According to r2SCAN with HSE06 band edges, a Mg atom occupying a Na lattice site in devitrite (Ca3Na2Si6O16) (most favourable growth environment for this defect, position 2i, (x, y, z) = (0.1, 0.37, 0.02)) (remark: further charges may be stable) has a formation energy (E_F = E_g/2) of -0.50 eV. According to r2SCAN with HSE06 band edges, a vacancy on the P sublattice in CuBaSi2P3 (P21/m) (4f position, fractional coordinates 0.38, 0.55, 0.25, optimal growth conditions for forming this defect) has a formation energy (E_F = E_g/2) of 1.74 eV. At the r2SCAN with HSE06 band edges level, a N atom occupying a S lattice site in In2CuAgS4 (I-42m) (under the most favorable growth conditions for the defect) (remark: further charges may be stable) shows a formation energy (E_F = E_g/2) of 3.30 eV. At the r2SCAN with HSE06 band edges level, a vacancy on the Al sublattice in AlGa3P4 (I-42m) (under the most favorable growth conditions for the defect) (remark: further charges may be stable) shows a formation energy (E_F = E_g/2) of 3.19 eV. At the r2SCAN+rVV10 with HSE06 band edges level, an In atom occupying a Cd lattice site in Cd3Mg2Se5 (I-4m2) (lattice site 4e (0, 0, 0.2), growth environment where the defect forms most readily) shows a formation energy (E_F = E_g/2) of -0.34 eV. According to r2SCAN+rVV10 with HSE06 band edges, a F atom occupying a S lattice site in niobium trisulfide-I (P-1) (most favourable growth environment for this defect, position 2i, (x, y, z) = (0.04, 0.13, 0.84)) has a formation energy (E_F = E_g/2) of 0.98 eV. According to r2SCAN with HSE06 band edges, a Tb atom occupying a Cu lattice site in sulvanite-type copper tantalum sulfide (under the most favorable growth conditions for the defect) has a formation energy (E_F = E_g/2) of 3.35 eV. At the r2SCAN with HSE06 band edges level, the Si self-interstitial in chalcopyrite zinc silicon arsenide (under the most favorable growth conditions for the defect) shows a formation energy (E_F = E_g/2) of 3.98 eV. At the r2SCAN+rVV10 with HSE06 band edges level, a vacancy on the Se sublattice in In4CdAs4Se (R3m) (under the most favorable growth conditions for the defect) shows a formation energy (E_F = E_g/2) of 1.41 eV. At the r2SCAN with HSE06 band edges level, an Er atom occupying a Lu lattice site in lutetium pyrogermanate (P-1) (most favourable growth environment for this defect, position 2i, (x, y, z) = (0.23, 0.45, 0.24)) shows a formation energy (E_F = E_g/2) of 0.21 eV. At the r2SCAN with HSE06 band edges level, a Li atom occupying a Ca lattice site in Au2CaO4 (I41/a) (Δμ from equilibrium with the host's decomposition products) (remark: further charges may be stable) shows a formation energy (E_F = E_g/2) of 1.99 eV. According to r2SCAN with HSE06 band edges, a Li atom occupying a Be lattice site in Be2ZnS3 (Fdd2) (8a site, fractional coordinates 0, 0, 0.5, growth limit where the defect forms most readily) (remark: further charges may be stable) has a formation energy (E_F = E_g/2) of -0.26 eV.